{"formula": "MoCrC2", "sg": "P63/mmc", "case": "-3% (0001) biaxial strain", "xc": "PBEsol", "remark": "doubtful: the average over energy may be far from the value at the Fermi level itself, and can even change the other way", "density of states within about 0.2 eV of the Fermi level [states/eV per atom]": 0.305}
{"formula": "CdZn5S3Se3", "sg": "Cm", "case": "+3% equibiaxial strain in (100), other strain components zero", "xc": "Stillinger-Weber (force field)", "energy relative to the unstrained cell [meV/atom]": 22.95, "mean in-plane stress, positive in tension [GPa]": 5.234}
{"formula": "TiTaCo6", "sg": "P4/mmm", "xc": "PW91", "density of states within about 0.2 eV of the Fermi level [states/eV per atom]": 1.054}
{"formula": "ordered Ge0.5Si0.5O2", "sg": "P321", "case": "-2.4% equibiaxial strain in (0001), other strain components zero", "xc": "rigid-ion Morse (force field)", "energy relative to the unstrained cell [meV/atom]": 9.371, "mean in-plane stress, positive in tension [GPa]": -2.852}
{"formula": "Li6PBi", "sg": "P-6m2", "case": "+1.5% equibiaxial strain in (0001), other strain components zero", "xc": "PET-OMAD-S (machine-learned potential)", "energy relative to the unstrained cell [meV/atom]": 2.260, "mean in-plane stress, positive in tension [GPa]": 1.334}
{"formula": "ordered Cd0.5Zn0.5Te", "sg": "R3m", "xc": "Stillinger-Weber (force field)", "volume [Å³/atom]": 31.0}
{"formula": "tantalum (Ta)", "sg": "Fm-3m", "xc": "PET-OMAD-S (machine-learned potential)", "energy relative to the P42/mnm structure [meV/atom]": 232.4}
{"formula": "NiCu", "sg": "I41/amd", "case": "+2.25% biaxial strain in the (001) plane", "xc": "MACE-MPA-0 (machine-learned potential)", "energy relative to the unstrained cell [meV/atom]": 4.747, "mean in-plane stress, positive in tension [GPa]": 2.814}